Compound & Space group & Functional & Largest single-site spin moment (m$_{max}$) [μB] \\
\hline
Cl6 Cu1 Ni1 Tl2 & #164 & HSE06 hybrid DFT & 1.639 \\